S2SeZn3 (Cm), -2.4% strain applied along the [100] axis by DFT (r2SCAN) → average volume per atom 20.4 A^3/atom
Na6O8SnW (P2), +2.4% biaxial strain in (001), no Poisson relaxation by DFT-PBEsol → calculated VBM–CBM gap 2.51 eV
Cs2Cd2Cl3Br3 (Pmm2) by DFT-PBEsol → calculated smallest valence-to-conduction band gap at the same k-point 1.026 eV
Ag2CoF7Ni (C2/m) by PBE+U → cell length a 12.95 Å, b 7.410 Å, lattice parameter c 7.506 Å, conventional unit cell angle β 125.4 degrees
AgPtRu2 (P3m1) by DFT (LDA) → DOS near E_F (about ±0.4 eV) 0.669 states/eV per atom
cubic hafnium oxide (Fm-3m) by HSE06@PBE → calculated VBM–CBM gap 5.69 eV; vs expt.: HfO2 (phase not stated): band gap 5.9 eV
gold(I) bromide (P42/ncm), -1% strain applied along the [100] axis by HSE06@PBE → calculated VBM–CBM gap 2.40 eV
ZnSe (P6422) by DFT (LDA) → lowest q = 0 optical phonon frequency ν_opt (minus sign if imaginary) 53.16 cm-1
boron nitride (F-43m) by PBE0 → calculated VBM–CBM gap 6.62 eV; vs expt.: band gap 6.1 eV (zinc blende, indirect)
AuBiCl4 (Cmmm), 3 GPa by PBEsol+D3(BJ) → calculated VBM–CBM gap 0.95 eV
MgGeO2 (P3m1) by HSE06@PBE → calculated smallest valence-to-conduction band gap at the same k-point 2.116 eV
InGa2AlAs4 (R3m) by DFT-PBE → average volume per atom 25.2 A^3/atom
CsLiSnN2 (P-4m2), +0.5% biaxial strain in the (001) plane by PBEsol+D3(BJ) → electron effective mass 0.21 m_e
beta-germanium nitride by MS2 → average volume per atom 12.7 A^3/atom
KCo2Zn9 (P6/mmm) by DFT-PBEsol → theoretical density 6.080 g cm⁻³, avg. NN distance r_NN 2.486 Å, cell length a 7.997 Å, lattice parameter c 3.676 Å, average distance from the Zn site to its first coordination shell 2.719 Å
ordered Ta1.5Nb0.5O5 (Cm), +1.5% biaxial strain in (100), no Poisson relaxation by RPBE (remark: doubtful) → hole conductivity effective mass (directional harmonic mean) 2.186 m_e